Computed values

AgO8S2Sc (C2/m, monoclinic) was studied in DFT-HSE06, where its calculated minimum direct band gap equals 5.25 eV and its calculated E_gap with SO coupling equals 5.21 eV.
MnN2O2 (P21/m, monoclinic) was studied in r2SCAN+rVV10, where its calculated minimum direct band gap equals 2.53 eV.